We ran mBEEF on P_{Bi} in GeBi2Te4 (R-3m) (1 in 8) (remark: doubtful: it includes the strain energy of another functional's geometry) and found that its energy of substitution is 1.18 eV.
When La2CrNiO6 (lanthanum chromium nickel oxide) (R-3) is calculated with AM05, the density of states N(E) averaged over approximately EF ± 0.4 eV is 0.466 states/eV per atom, the electron spin polarization in an energy window around EF is 77.49 % and the largest atomic spin magnetic moment is 1.977 μ_B.
We ran HSE06 on the (010) facet of Hf2NbWC4 (hafnium niobium tungsten carbide) (C2/m) (7.9 Å film) and found that its theoretical bandgap energy is 0.00 eV.
When the (100) facet of WPd3 intermetallic (Pmmn) (9.0 Å film) is calculated with EAM (force field), the E_surf is 1.55 J m-2.
We ran PBEsol on neutral V_{La} in LaAuCu4 intermetallic (F-43m) (24-atom cell, from the pure elements) (remark: doubtful) and found that its energy of formation is 3.66 eV.
We ran BEEF-vdW on the (11-20) surface of KErTe2 (R-3m) (4.4 Å film) and found that its largest atomic spin magnetic moment is 2.632 μ_B.
When a vanadium-for-Nb substitution (site 2 of 2) in Ta2Nb3CN4 (P-6m2) (1 in 12) is calculated with r2SCAN+rVV10, the density of states N(E) averaged over approximately EF ± 0.4 eV is 0.306 states/eV per atom.
We ran vdW-DF-cx on the (001) facet of La2PtN2 (lanthanum platinum nitride) (I4/mmm) (12.6 Å film) (remark: doubtful: it includes the strain energy of another functional's geometry) and found that its E_surf is 1.68 J m-2.
When the (001) surface of TaW2Mo8 (C2/m) (5.9 Å film) is calculated with HSE06 (remark: doubtful: it includes the strain energy of another functional's geometry), the E_surf is 3.78 J m-2.
We ran r2SCAN on Ca3MgO8 (R-3) (remark: doubtful) and found that its electron effective mass m* is 2.99 mₑ.
When the (0001) facet of W3Te4 (tungsten telluride) (R-3) (7.8 Å film) is calculated with HSE06 (remark: doubtful: it includes the strain energy of another functional's geometry), the E_surf is 0.70 J m-2.
When MgCdZnTe3 (magnesium cadmium zinc telluride) (Cm) is calculated with HISS+SOC, the theoretical bandgap energy is 2.27 eV.